Calculated properties

Within PBEsol, Cd1 Ga1 N3 Si1 [#9] (on the lattice of ZnGaSiN3) is found to have a 50th-percentile optical transition energy of 8.193 eV.